bare Ge(100), with buckled dimers (p(2×2)), Cl atom (in Cl5Si2; bonded to Si; Cl-Si 2.08 Å) of reacted Si2Cl6 (split into Cl5Si2 (on Ge) and Cl (on Ge)), coverage 0.78 per nm² by HSE06 ΔSCF on r²SCAN+rVV10 geometries (remark: its lab check passed, but had no case like this; other products may be lower) -> core-level Cl 2p3/2 binding energy (from the vacuum level of the adsorbate-free surface, calibrated to one measured line) 204.90 eV